{"compound": "CuO (copper(II) oxide)", "space_group": "P42/mmc", "method": "PW91", "average DOS within approximately ±0.2 eV of the Fermi level [states/eV per atom]": 0.551, "average v_F [10⁵ m/s]": 2.978}
{"compound": "Ni2CuAl", "space_group": "Pmm2", "system": "(110) surface, 8.3 Å film", "method": "PBEsol", "surface formation energy [J/m^2]": 1.65}
{"compound": "(11-20)-oriented ordered Ta0.5Nb0.5C surface", "space_group": "P-6m2", "system": "7.4 Å slab", "method": "PBE+SOC", "work function [eV]": 4.08}
{"compound": "(110)-oriented Fe2CoPd surface", "space_group": "P4/mmm", "system": "3.8 Å slab", "method": "PET-OMat-S (machine-learned potential)", "surface formation energy [J/m^2]": 1.97}
{"compound": "K2NaCl3", "space_group": "I4/mmm", "method": "PBE", "atomic volume [A^3/atom]": 29.6}
{"compound": "InSb3Se3Te3", "space_group": "Pm", "method": "PBE+D3(BJ)", "a [angstrom]": 7.137, "b-axis length [angstrom]": 4.150, "c [angstrom]": 9.807, "crystallographic density D_x [g/cc]": 6.443, "average nearest-neighbor distance ⟨d_NN⟩ [angstrom]": 2.858, "angle between the a and c axes of the conventional cell [deg]": 102.6}
{"compound": "Ti2Zr3N5", "space_group": "Immm", "method": "PET-OMat-S (machine-learned potential)", "Θ_D (elastic) [K]": 675.7}
{"compound": "(100)-oriented WVO4 surface", "space_group": "Cmmm", "system": "13.3 Å slab", "method": "RPBE", "magnetic moment per atom [μ_B/atom]": 0.30}
{"compound": "ordered In0.5Ga0.5P0.5Sb0.5", "space_group": "Pm", "method": "PBEsol+D3(BJ)", "remark": "doubtful: it includes the strain energy of another functional's geometry", "enthalpy of formation [eV atom⁻¹]": -0.10}
{"compound": "Ta8B3C", "space_group": "P422", "method": "r2SCAN", "enthalpy of formation [eV atom⁻¹]": -0.49}
{"compound": "chalcopyrite silver gallium ditelluride", "experimental value": "formation enthalpy -140.2 kJ/mol", "method": "PBEsol", "enthalpy of formation [eV atom⁻¹]": -0.24}
{"compound": "ScBC", "space_group": "P63/mmc", "method": "r2SCAN", "atomic volume [A^3/atom]": 9.0}
{"compound": "Zr4C3N", "space_group": "R-3m", "system": "B_C (site 2 of 2), 1 in every 12 substituted", "method": "PBEsol", "energy of substitution [eV]": 1.04}
{"compound": "(11-20)-oriented ordered PbSe0.8Te0.2 surface", "space_group": "R-3m", "system": "6.5 Å slab", "method": "PBEsol", "average nearest-neighbor distance ⟨d_NN⟩ [angstrom]": 2.895, "extent of the slab's atomic coordinates along the surface normal [angstrom]": 4.570, "shortest nearest-neighbor distance [angstrom]": 2.798}
{"compound": "(10-10)-oriented Ag3In surface", "space_group": "P-3m1", "system": "7.8 Å slab", "method": "rev-vdW-DF2", "work function [eV]": 4.45}
{"compound": "Cd3PbS2Se2", "space_group": "I4/mmm", "method": "r2SCAN+rVV10", "average DOS within approximately ±0.4 eV of the Fermi level [states/eV per atom]": 0.078}
{"compound": "MgO", "space_group": "Fm-3m", "system": "(001) surface, 8.4 Å film", "experimental value": "surface energy 1.2 J/m² ((001) face, extrapolated to 0 K, cleavage or contact angle)", "method": "vdW-DF-cx", "surface formation energy [J/m^2]": 1.28}
{"compound": "(100)-oriented Ru2CuAl6 surface", "space_group": "C2/m", "system": "12.5 Å slab", "method": "r2SCAN", "work function [eV]": 3.98}
{"compound": "LiAl (lithium aluminide)", "space_group": "I41/amd", "system": "Al_Li^×, Al-rich chemical potentials, 32 atoms per supercell, biaxial ε_∥ = -0.75% in (001)", "method": "PBEsol", "defect formation energy [eV]": 0.70}
{"compound": "GaSe (gallium(II) selenide)", "system": "isolated sheet", "method": "HSE06", "E_vac − E_CBM [eV]": 3.28}
{"compound": "TiSiC2", "space_group": "P3m1", "system": "Ti_Si^×, supercell size: 36 atoms", "method": "LDA", "computed largest eigenvalue gap in the neighborhood of the Fermi level [eV]": 1.014, "computed energy gap between occupied and unoccupied states [eV]": 1.014}
{"compound": "SrRu2As2", "space_group": "I4/mmm", "system": "(100) surface, 4.2 Å film", "method": "LDA", "work function [eV]": 4.58}
{"compound": "(110)-oriented Ti2RuCu surface", "space_group": "P4/mmm", "system": "6.5 Å slab", "method": "r2SCAN", "surface formation energy [J/m^2]": 2.10}
{"compound": "ordered LiCl0.5Br0.5", "space_group": "P4/mmm", "method": "TPSS", "remark": "doubtful: it includes the strain energy of another functional's geometry", "enthalpy of formation [eV atom⁻¹]": -1.74}